Task: estimate the EAM (force field) result for Cu$_3$Al in P6$_3$/mmc, hexagonal.
Answer: volume 11.6 Å3/atom